* monoclinic hafnium(IV) oxide, bromine-for-oxygen substitution (BrO), 3-fold Hf-coordinated O site, mean distance 2.08 Å, total magnetic moment 1 μB for q = 0 and 0 μB for q = -1: DD-r²SCAN (remark: such values missed their lab check) vertical photoionization energy (electron release from charge -1) 1.23 eV